DFT results

With HISS, we obtain for a silicon vacancy near the interface between SiO2 and Si0.75Ge0.25(001) strained to the Si lattice (2.2 Å into Si0.75Ge0.25 from interface 1, local environment 1 Ge + 3 Si) (remark: one site in one model; shallow levels aren't counted; includes a wider rearrangement of the stack; the carrier is trapped on other atoms nearby; its rebonding leaves an atom further out short of a bond) a stable charge state at the VBM of Si0.75Ge0.25 of 0.00 e and a favored charge state under n-type-limit conditions, E_F = E_C of Si0.75Ge0.25 of -1 e.
With HISS, we obtain for interstitial H near the interface of HfO2/SiO2 on Si0.75Ge0.25(001) strained to Si (1.4 Å into the amorphous SiO2 from interface 4, the lower (001) face of Si0.75Ge0.25 against SiO2, bonded to 1 Si at charge +1, bonded to 1 Si at charge -1) (remark: one site in one model; shallow levels aren't counted; its rebonding leaves an atom further out short of a bond) a stable charge state at the VBM of Si0.75Ge0.25 of 1 e and a favored charge state under n-type-limit conditions, E_F = E_C of Si0.75Ge0.25 of -1 e.